Calculated properties

Formula  Symmetry  Case  Method  Energy of formation [eV/atom]
MoWTeSe₃  -  atomically thin sheet  optB88-vdW  -0.4
GaIn₂As₃  P3m1, trigonal  -  SevenNet-l3i5 (machine-learned potential)  -0.3